Calculated properties

DFT-PBEsol gives the neutral Mgᵢ defect in SrMgIrO₆ (space group P312) (27-atom host supercell) a D(E) averaged from about 0.4 eV below to about 0.4 eV above EF of 0.592 states/eV per atom.
WC gives Sr₂CaNbO₆ (space group P2₁/c) a D(E) averaged from about 0.4 eV below to about 0.4 eV above EF of 0.965 states/eV per atom.
DFT (LDA) gives MgCuSi (space group P31m) a D(E) averaged from about 0.4 eV below to about 0.4 eV above EF of 0.375 states/eV per atom.
DFT-PBEsol predicts that the neutral Ag_Au defect (13-fold site) in Au₄Ag₃Al (space group P4/mmm) (32-atom host supercell) has a D(E) averaged from about 0.4 eV below to about 0.4 eV above EF of 0.267 states/eV per atom.
rev-vdW-DF2 predicts that Au substituting for Mg in Mg2Pd8Zn (space group P4/mmm) (25% Au) has a D(E) averaged from about 0.4 eV below to about 0.4 eV above EF of 0.797 states/eV per atom.
DFT-PBEsol gives the neutral Hᵢ defect in MoNiB₂ (space group P2₁/m) (32-atom host supercell) a D(E) averaged from about 0.4 eV below to about 0.4 eV above EF of 0.281 states/eV per atom.
v2-sregTM gives the Mg_Ti defect in C54 TiSi₂ (25% Mg doping) (remark: doubtful: the average over energy may be far from the value at the Fermi level itself, and can even change the other way) a D(E) averaged from about 0.4 eV below to about 0.4 eV above EF of 0.360 states/eV per atom.
DFT-PBEsol predicts that the neutral v_Mo defect (site 1 of 3) in TiMo₃C₂N₂ (space group P3m1) (32-atom host supercell) has a D(E) averaged from about 0.4 eV below to about 0.4 eV above EF of 0.603 states/eV per atom, a DOS spin polarization near EF of -0.25 % and a maximum spin magnetic moment on a single atom of 0.024 μ_B.
DFT-r2SCAN predicts that Ni₂Ag₂Cu₂Al₉ (space group P3m1) has a D(E) averaged from about 0.4 eV below to about 0.4 eV above EF of 0.221 states/eV per atom.
HISS gives CoAu₃Ni₃ (space group Imm2) (remark: doubtful: the cells may be in different spin or electronic states, so their differences needn't come from the stated change) a D(E) averaged from about 0.4 eV below to about 0.4 eV above EF of 0.255 states/eV per atom and a DOS spin polarization near EF of -25.28 %.
DFT-r2SCAN predicts that the Li_Cu defect in CoNiCuAl₂ (space group P3m1) (1/6 substitution) has a D(E) averaged from about 0.4 eV below to about 0.4 eV above EF of 0.569 states/eV per atom.
DFT-PBEsol gives Sn₂Ge₃C (space group Cm) a D(E) averaged from about 0.4 eV below to about 0.4 eV above EF of 0.168 states/eV per atom.
r²SCAN+rVV10 predicts that the S_N defect (site 1 of 5) in Hf₄Cr₃C₂N₅ (space group R3m) (6.67% S doping) (remark: doubtful: the cells may differ in a second way, such as a distortion that only some of them made, so their differences needn't come from the stated change) has a D(E) averaged from about 0.4 eV below to about 0.4 eV above EF of 0.302 states/eV per atom, a DOS spin polarization near EF of 30.07 %, a total spin moment ms of the cell of 24.08 μ_B and a maximum spin magnetic moment on a single atom of 2.606 μ_B.
DFT (LDA) predicts that hexagonal Sb₂Te (remark: doubtful) has a D(E) averaged from about 0.4 eV below to about 0.4 eV above EF of 0.190 states/eV per atom.
DFT-PBEsol gives the neutral Agᵢ defect in CaLa₂Ag₆ (space group P6/mmm) (27-atom host supercell) a D(E) averaged from about 0.4 eV below to about 0.4 eV above EF of 0.666 states/eV per atom.
DFT (LDA) gives the Zn_Cu defect (site 2 of 4) in Ag₃Cu₄ (space group I4mm) (25% Zn doping) a D(E) averaged from about 0.4 eV below to about 0.4 eV above EF of 0.298 states/eV per atom.
HSEsol gives the Ga_Pt defect in LaPtCu₄ (space group F-43m) (1/4 substitution) a D(E) averaged from about 0.4 eV below to about 0.4 eV above EF of 0.340 states/eV per atom.
DFT (LDA) predicts that ZrTiPdIn (space group P4mm) has a D(E) averaged from about 0.4 eV below to about 0.4 eV above EF of 1.058 states/eV per atom.
DFT-PBEsol gives Y₂Ti₂Ga₂B (space group C2/m) a D(E) averaged from about 0.4 eV below to about 0.4 eV above EF of 0.982 states/eV per atom, a Hill shear modulus of 39.31 GPa, a VRH-averaged elastic modulus E of 102.3 GPa, a maximum phonon frequency at Γ (simulation cell) of 648.5 cm⁻¹, a Poisson's ratio (Hill) of 0.302 and a polycrystalline longitudinal elastic wave velocity vl of 5.174 km s⁻¹.
HISS gives Sb substituting for Pd (10-fold site) in Pd3S (space group Cmcm) (4.17% Sb) a D(E) averaged from about 0.4 eV below to about 0.4 eV above EF of 0.286 states/eV per atom.
DFT-HSE06 predicts that Zr5Ge4 (space group P63/mcm) has a D(E) averaged from about 0.4 eV below to about 0.4 eV above EF of 0.388 states/eV per atom.
DFT-PBEsol predicts that SnGe₅Si₂ (space group P3m1) has a D(E) averaged from about 0.4 eV below to about 0.4 eV above EF of 0.139 states/eV per atom.
DFT-r2SCAN predicts that a neutral W vacancy in C14 Be2W (space group P63/mmc) (36-atom cell) has a D(E) averaged from about 0.4 eV below to about 0.4 eV above EF of 0.229 states/eV per atom.
DFT-PBEsol gives the neutral Pd_Sb defect (5-fold site) in La₂Pd₄Sb₃As (space group P-4m2) (30-atom host supercell) a D(E) averaged from about 0.4 eV below to about 0.4 eV above EF of 0.482 states/eV per atom.
DFT (LDA) gives the Bi_Ge defect (site 1 of 5) in Sn₄Si₄C₃Ge₅ (space group P1) (1/10 substitution) a D(E) averaged from about 0.4 eV below to about 0.4 eV above EF of 0.157 states/eV per atom.
DFT-HSE06 predicts that the neutral v_Zr defect in Zr₄AlAs (space group P4/mcc) (24-atom host supercell) has a D(E) averaged from about 0.4 eV below to about 0.4 eV above EF of 0.622 states/eV per atom.
DFT-PBEsol gives Co₆Fe₃AlIn₂ (space group Immm) a D(E) averaged from about 0.4 eV below to about 0.4 eV above EF of 0.542 states/eV per atom, a DOS spin polarization near EF of -18.33 %, a Hill shear modulus of 80.34 GPa, a VRH-averaged elastic modulus E of 211.6 GPa, a maximum phonon frequency at Γ (simulation cell) of 364.3 cm⁻¹ and a maximum spin magnetic moment on a single atom of 2.832 μ_B.
DFT-r2SCAN gives a neutral Cu-on-Sb antisite (4-fold site) in LaCuPdSb2 (space group P4/nmm) (40-atom cell) a D(E) averaged from about 0.4 eV below to about 0.4 eV above EF of 0.400 states/eV per atom.
DFT-HSE06 gives a neutral Cu vacancy in Ca3Pt3Cu (space group Cmcm) (42-atom cell) a D(E) averaged from about 0.4 eV below to about 0.4 eV above EF of 0.302 states/eV per atom.
r²SCAN+rVV10 gives a neutral Ge-on-Co antisite (next to 2 As and 2 Ge) in La2Co4Ge3As (space group P4mm) (30-atom cell) a D(E) averaged from about 0.4 eV below to about 0.4 eV above EF of 0.575 states/eV per atom, a DOS spin polarization near EF of -8.72 %, a total spin moment ms of the cell of 9.961 μ_B and a maximum spin magnetic moment on a single atom of 1.304 μ_B.
DFT-r2SCAN gives the N_O defect in Hf₃O (space group P6₃22) (1/6 substitution) a D(E) averaged from about 0.4 eV below to about 0.4 eV above EF of 0.516 states/eV per atom.
vdW-DF3-opt1 gives Sc₆N₅ (space group C2/m) a D(E) averaged from about 0.4 eV below to about 0.4 eV above EF of 0.239 states/eV per atom.